compound & symmetry & theory & remark & magnetic moment per atom [μB/atom] \\
\hline
CdO3SrZn & Cmcm & r²SCAN & - & 0.00 \\
AlRbSiTe4 & Ama2 & r2SCAN+rVV10 & - & 0.00 \\
CoCuLi2O4 & R-3m & r2SCAN+U & the magnetic order is undecided & 0.25 \\
KLiO & P63/mmc & B3LYP & - & 0.00 \\
IrSiY & F-43m & r²SCAN & - & 0.00 \\
BrCdS2Sb & C2/m & HSE06+D3 & - & 0.00 \\
AlLaO3 & Imma & r²SCAN & - & 0.00 \\
HfSe3Sr & Cmcm & r2SCAN+rVV10 & - & 0.00 \\
LiSr2CuAs2 & P-6m2 & r2SCAN+rVV10 & - & 0.00 \\
BPd3 & Pnma & r²SCAN & - & 0.00 \\
LaN2Ti & P4/nmm & r²SCAN & - & 0.00 \\
H3IrMg2 & Fmm2 & r²SCAN & - & 0.00 \\
Ir4Li2OsZn & P-6m2 & r²SCAN & - & 0.00 \\
AuRhTh2 & Fm-3m & r²SCAN & - & 0.00 \\
AgAuO8Se2 & P-1 & r2SCAN+rVV10 & - & 0.00 \\
LiMgCoAl3 & P3m1 & r²SCAN & - & 0.00 \\